First-principles data

manganese rhenium sulfide (MnReS₄) (P1̄, #2) (-2.25% uniaxial strain parallel to [001]) was studied in PBE+D3(BJ) (remark: doubtful), where its me* equals 3.73 m_0.

ordered SnSe₁.₂₅S₀.₇₅ (Cm, #8) (biaxially strained by -2% in the (010) plane) was studied in LAK, where its me* equals 0.36 m_0.

Within DFT (PBE), ordered Ge₀.₅Si₀.₅O₂ (P2₁, #4) (at 12 gigapascals) is found to have a me* of 0.46 m_0.

Within r2SCAN meta-GGA, GeLaO₇SiY (P1, #1) is found to have a me* of 0.51 m_0.

Within vdW-DF-cx, ordered Sc₀.₅Al₀.₅N (C2/m, #12) (biaxially strained by -1.6% in the (010) plane) is found to have a me* of 0.33 m_0.

Within PBE+D3, rutile SnO2 (P42/mnm) (+1% uniaxial strain along [100]) is found to have a me* of 0.17 m_0. Experimentally, unstrained SnO2 (P42/mnm) has an electron mass of 0.3 m_e (density-of-states).

Within TPSS, BGaN₂ (Pmm2, #25) is found to have a me* of 0.45 m_0.

Within rVV10, GeSbScSe₅Sn (P3m1, #156) (biaxially strained by +2% in the (0001) plane, cell otherwise fixed) (remark: doubtful) is found to have a me* of 0.35 m_0.

Within vdW-DF-C09, PZT 50/50 (Pb₂ZrTiO₆) (Amm2, #38) (+2% uniaxial strain parallel to [100]) is found to have a me* of 0.31 m_0.

Within r2SCAN meta-GGA, scandium yttrium aluminum nitride (ScYAlN₃) (P3m1, #156) is found to have a me* of 0.33 m_0.

Al₃As₂P (Imm2, #44) was studied in DFT (PBEsol) (remark: doubtful), where its me* equals 0.31 m_0.

Within DFT (PBEsol), strontium magnesium germanide (SrMgGe) (F4̄3m, #216) (in the CaMgGe lattice) is found to have a me* of 0.41 m_0.

Within vdW-DF-C09, F₂HfI₂ (Cmmm, #65) is found to have a me* of 1.10 m_0.

Ca6PAs3 (R-3m) was studied in LAK, where its me* equals 0.65 m_0.

Within DFT-LDA, Li2NbBiO6 (R3) is found to have a me* of 0.62 m_0.

NaCl-type potassium bromide (at 4 gigapascals) was studied in PBEsol+D3(BJ), where its me* equals 0.34 m_0. In experiments on KBr (Fm-3m) at ambient pressure, the electron mass is 0.7 m_e (polaron mass, low temperature, cyclotron resonance).